Simulation summary

CrB-type vanadium monoboride, r2SCAN structure, axes c < a < b | hybrid DFT (HSE06) | ballistic conductance per area (across the (111) plane): 0.507 ×10¹⁵ S/m²